First-principles data

decomposition of HCOOH* into CHOH* and O* over Ru(0001) with MeCp preadsorbed at 1.9 × 10¹⁴ cm⁻², A = 1.59 nm² by harmonic transition-state theory on rev-vdW-DF2 (remark: this method missed its lab check on clean surfaces' barriers) => log10 of the forward rate constant in s⁻¹ at 200 °C 4.7, log10 of the forward rate constant in s⁻¹ at 300 °C 6.0, log10 of the forward rate constant in s⁻¹ at 400 °C 6.9
Si dangling bond backed by two C and one O near the interface of SiO₂ on the (001) face of 3C-SiC, 0.8 Å into the 3C-SiC from interface 2 by HSE06 (remark: one site in one model; one charge is only metastable; this method failed its lab check) => transition level above valence band of 3C-SiC (0/-1) 2.94 eV
hydroxylated m-ZrO₂(1̄11) slab with 4.5 bridge-bonded OH per nm² of surface, surface Zr atom (bonded to 8 O; 1.9 Å below the adsorbate-free surface's top heavy atom) beside intact adsorbed BF3, adsorption density 0.75 nm⁻² by r2SCAN ΔSCF on r2SCAN+rVV10 geometries (remark: its lab check passed, but had no case like this; a bond of the surface opens; less sure for a transition metal in a compound) => Zr 3d5/2 CLS relative to the substrate component 0.26 eV, initial-state term of ΔE_B(Zr 3d5/2) relative to the substrate line 0.19 eV, final-state relaxation term in BE(Zr 3d5/2) − BE(substrate Zr 3d5/2) 0.07 eV
V₂N in P3̄1m, fluorine hopping between interstitial positions, highest-D direction, (001) in-plane, exposed to HF and H₂ each at 1 bar, Henrian behavior and no compound precipitation assumed by PBEsol + harmonic transition-state theory on rescaled r2SCAN geometries and vibrations (remark: not checked against measurements; reaching this path from the most stable site may cost more) => log10 permeability in atoms/(m·s) at 100 °C -24.8, log10 permeability in atoms/(m·s) at 400 °C -6.2, log10 permeability in atoms/(m·s) at 800 °C 2.6
gas-phase dissociative electron attachment e⁻ + LaH(tBu)2 → La(tBu)2⁻ (rearranged) + H by PBE0-D3(BJ)//ωB97X-D3(BJ) (remark: not checked against measurements) => thermochemical threshold E_th(0 K) 2.24 eV
amorphous oxide of In and Zn in the atomic ratio 1:2, O atom (neighbours Zn at 1.97 Å (which has 4 O), Zn at 2.06 Å (5 O), In at 2.17 Å (6 O), Zn at 2.41 Å (4 O); 2.59 Å from the defect) at an O vacancy with one H 2.6 Å away (charge -1; as H on metal; the missing O was bonded to 2 In and 1 Zn; the metals nearest to the vacant site are Zn at 1.7 Å, In at 1.7 Å, In at 1.9 Å, In at 3.2 Å and Zn at 3.7 Å) by r2SCAN (remark: not checked against measurements; a learned potential made the glass; metals trap two of the electrons, and in HSE06 such forms are almost never as stable as charge +1; without the cell's charged background, about 0.2 eV higher per unit of positive charge; with the core hole its sign may differ) => initial-state ΔBE(O 1s) vs. the O mean in the defect-free film -0.54 eV, defect-induced initial-state shift in the O 1s binding energy of the same atom -0.64 eV
Ge(100)-(2×1), with one SH and one H on each dimer, and every SH on the same side of the row, surface S atom (bonded to Ge, and to Mo of the adsorbate; 0.1 Å above the adsorbate-free surface's top heavy atom) beside the adsorbed product of the step S-H* + MoO2Cl2 → S-MoO2Cl* + HCl, coverage 0.78 per nm² by r2SCAN on r2SCAN+rVV10 geometries (remark: the product may have lower forms) => S Bader charge (ground state) -0.66 e
CH3CH2CH2CH3 adsorbed on Rh(100) by rev-vdW-DF2 (remark: this method missed its lab check on binding energies) => Gibbs adsorption energy within the harmonic approximation at 200 °C and 10 Pa 0.54 eV, Gibbs adsorption energy within the harmonic approximation at 300 °C and 10 Pa 0.77 eV, Gibbs adsorption energy within the harmonic approximation at 400 °C and 10 Pa 0.99 eV
adsorbate-free Au(111) surface, ordered monolayer of the phosphonic acid C4H11O3P (R-PO(OH)2 → RPO3* + H2, R = butyl), areal density 4.58 nm⁻², 1-molecule supercell by BEEF-vdW on rev-vdW-DF2 geometries (remark: not checked against measurements; without the herringbone reconstruction) => average reaction energy per adsorbate (uncoated surface and gas as reference, negative = favourable) 1.56 eV, substrate work function before coating 5.34 eV
Re/InSe monolayer with one upper-face Se monovacancy (one Re atom, no substrate), landing site when arriving from above, periodic 63-atom sheet by HSE06+rVV10 on r2SCAN+rVV10 geometries => energy of the highest occupied state referenced to the atom-side vacuum level -5.93 eV, bottom empty electronic level, measured from the vacuum level on the side where the atom sits -4.77 eV
interstitial H near the interface of amorphous Al2O3 on bixbyite In2O3(001), 2.3 Å into the bixbyite In2O3 from interface 1, bonded to 1 O at charge +1, bonded to 2 In at charge -1 by r2SCAN (remark: one site in one model; a metastable level in HSE06; its depth differs with its charge; the same calculation in HSE06 missed its lab check) => 0/-1 transition level above the VBM of bixbyite In₂O₃ 0.87 eV
antiparallel bilayer of Sb2Te3 sliding from AbCaB CbAcB to AbCaB AcBaC stacking, stacking written from the bottom layer up, anion sites capitalized by LDA (remark: not checked against measurements) => Frenkel-Kontorova shear soliton energy 1.060 eV/nm, Frenkel-Kontorova tensile soliton energy 1.747 eV/nm, Frenkel–Kontorova width of a tensile-type domain wall 4.61 nm
near-interface V_O in a Hf₀.₅Zr₀.₅O₂/SiO₂/Si(001) heterostructure, 0.1 Å into the amorphous SiO2 from interface 2, the first interface of SiO2 with Hf0.5Zr0.5O2, at a site bonded to 1 Hf + 1 Si + 1 Zr, Fermi level at the VBM of Si, against O2 molecules by HSE06 (remark: one site in one model; not checked against measurements) => formation energy, charge state +1 5.18 eV, formation energy, charge state 0 6.20 eV
rhombohedral InGaZnO₄ (R3m) with Pb substituting for 25% of the In (3.1×10²¹ dopants per cm³), periodically doped crystal, Ga and Zn segregated by layer, neutral dopants, cell held at the pristine r2SCAN size and shape, no spin-orbit interaction by HSE06 on r2SCAN geometries (remark: not checked against measurements; its carriers are neither clearly free nor bound) => computed ⟨E⟩ − E_v of the majority-spin impurity band in the bandgap 2.18 eV, computed offset from the valence band maximum to the bottom of the majority-spin in-gap dopant band 1.30 eV, computed energy above E_v of the top of the majority-spin impurity band in the band gap 2.47 eV, in-gap impurity band filling (majority spin) 96 %, projection of the spin-up (majority) in-gap impurity band onto the Pb atom 39 %, fraction of the majority-spin in-gap impurity band localized on the nearest neighbors of Pb 52 %
gas-phase dissociative electron attachment e⁻ + SnF(hmds) → Sn(hmds) + F⁻, hmds: bis(trimethylsilyl)amido by PBE0-D3(BJ)//ωB97X-D3(BJ) (remark: not checked against measurements) => thermochemical threshold E_th(0 K) 1.89 eV
interstitially incorporated N₂ molecule in amorphous gallium-zinc oxide (Ga:Zn molar ratio of 5:1) by DD-PBE0 (remark: a learned potential made the glass; not checked against measurements; a lower hop is often missed; one hop doesn't show how mobile it is) => standard deviation of the lowest single-hop N₂ migration barrier over void-adjacent sites in charge state 0 0.84 eV
PtAl₂ in Fm3̄m, free-standing (100) nanofilm (thickness 3.15 nm), 21-layer slab, Al-terminated on both sides by r2SCAN => electronic density of states at the Fermi energy, N(E_F) 0.361 states/(eV atom)
rhenium cluster containing 3 atoms on alpha-cristobalite SiO₂(101), single silanol density 4.9 per nm², unreacted on the surface by r2SCAN+rVV10 (remark: this method missed its lab check; may include a change of the surface itself; rests on an intact structure that is metastable against reacting with the surface; the flat form isn't level) => energy of the non-flat (heaped or upright) geometry referenced to the flat-lying geometry 0.17 eV
individual C atom on the (110) surface of Ag by transition-state theory on r2SCAN+rVV10 (remark: this method missed its lab check on barriers; the adatom is metastable, as it's lower once it enters or rearranges the surface) => single-path hopping rate in the most favourable direction at 25 °C 1.4e+09 s⁻¹, single-path hopping rate in the most favourable direction at 100 °C 7.3e+09 s⁻¹, single-path hopping rate in the most favourable direction at 250 °C 5e+10 s⁻¹, single-path hopping rate in the most favourable direction at 400 °C 1.4e+11 s⁻¹
the reaction Ni(iPr-amd)2* + H* → Ni(iPr-amd)* + HiPr-amd* on Al-terminated Ni2Al3(10-11), HiPr-amd: N,N'-diisopropylacetamidine, iPr-amd: N,N'-diisopropylacetamidinate by optB88-vdW//rev-vdW-DF2 (remark: this method puts whole depositions too far uphill) => surface reaction energy ΔE, each adsorbate in its own cell -0.56 eV
Si, tellurium-sulfur pair (Te_Si–S_Si), net spin moment: 1 μB for charge +1, 0 μB for charge 0 by HSE06 + one-dimensional multiphonon theory (remark: depends on the cell's size; from an extrapolated curve; other routes probably dominate; such values missed their lab check badly, and real capture can be far faster) => σ_n (direct multiphonon, 300 K, q = +1) 7.8e-15 cm², σ_n (direct multiphonon, 150 K, q = +1) 6.9e-15 cm², σ_n (direct multiphonon, 450 K, q = +1) 9.3e-15 cm², electron trapping coefficient at 300 K via direct multiphonon emission, trap charge state +1 prior to capture 1.6e-07 cm³/s, E_σ for electron capture near 300 K, initial charge state q = +1 0.01 eV
reaction TiCl₄(g) + 3 SiH₃N(CH₃)₂(g) → TiSi(s) + 3 CH₃NCH₂(g) + 2 SiCl₂(g) + 6 H₂(g) by rev-vdW-DF2 (remark: this method missed its lab check, putting depositions too far uphill) => reaction energy without zero-point or thermal corrections 7.10 eV, free energy of reaction, ΔG_r, at 200 °C and a partial pressure of 1 bar for each gas 2.02 eV, free energy of reaction, ΔG_r, at 300 °C and a partial pressure of 1 bar for each gas 1.12 eV, free energy of reaction, ΔG_r, at 400 °C and a partial pressure of 1 bar for each gas 0.22 eV
a shorted capacitor of polar (Pca21) Hf0.5Zr0.5O2 (001) between SrO-ended SrVO3(001) electrodes, 8 cation planes thick, ordered alloy, cubic perovskite SrVO3 strained to fit the film, abrupt single-domain model, polarization counted from cubic fluorite by RPBE on r2SCAN+rVV10 geometries (remark: the same calculation in HSE06 missed its lab check; the electrode is strained by up to 6.8%; sensitive to spin) => n-type SBH (polarization away from the interface) 1.36 eV, electron SBH at the interface on the head side of the polarization vector 2.11 eV, E_F − E_V at the interface that the polarisation points away from 2.80 eV, E_F − E_V at the interface that the polarisation points towards 2.05 eV
perovskite BaZrO₃ with 1 Ga substituting for Zr and 1 H interstitial per 8 formula units, lowest in energy of the configurations tested, no applied stress, space group Pm by DD-PBE0 on r2SCAN+rVV10 geometries (remark: not checked against measurements; its symmetry isn't settled) => computed energy band gap 5.0 eV